Computed values

Ga2Ca (R-3m, #166) by DFT-r2SCAN => density of states within about 0.2 eV of the Fermi energy 0.526 states/eV per atom, average vF 6.932 10⁵ m/s